| crystal | functional | remark | work of interfacial separation [J/m^2] |
|---|---|---|---|
| NdCd(110)/trigonal silicon nitride (101̄0) interface | r2SCAN+rVV10 | this method failed a lab check: work of separation | 2.76 |